Calculated properties

With mBEEF, we obtain for LaRhAl4Si2 [P4/mmm] an atomic volume of 17.8 Å³/atom.